HgIn2Te2(0001) slab in R-3m
functional: r²SCAN+rVV10
ionisation energy: 5.56 eV